DFT results

When bis(ethylcyclopentadienyl)ruthenium adsorbed on a full inhibitor layer of butanethiol (bound by BuSH + NH2* → C4H9S* + NH3; 3.4 per nm²), less one molecule per cell, on Si(100)-(2×1) with one Si–NH2 and one Si–H per dimer and all Si–NH2 sites along the same edge of the row (slab cell with a surface area of 1.18 nm²) is calculated with optB88-vdW//r²SCAN+rVV10 (remark: not checked against measurements; crowded by its periodic images), the molecular adsorption energy (negative if bound) is -1.45 eV.
When the reaction O-H* + Y(MeCp)3 → O-Y(MeCp)2* + MeCpH (Y(MeCp)3 = tris(methylcyclopentadienyl)yttrium) on OH-terminated amorphous SiO2 (4.1 OH nm⁻²) (1.45 nm² slab cell, gas phase at 10 Pa) is calculated with transition-state theory on HSE06-D3(BJ)//r²SCAN+rVV10 (remark: not checked against measurements; one patch of a glass that a learned potential made; the slab has a lower form), the Arrhenius activation energy of desorption of the gaseous product (250 °C) is 0.75 eV and the log10 of the rate constant of desorption of the gaseous product in s⁻¹ (250 °C) is 10.4.